Q: What does SevenNet-l3i5 (machine-learned potential) give for BaCaO20 [I4/mmm, No. 139] (remark: doubtful: it includes the strain energy of another functional's geometry)?
A: The energy of mixing from BaO10 and CaO10 in the P4/mmm structure is -13.47 meV/atom.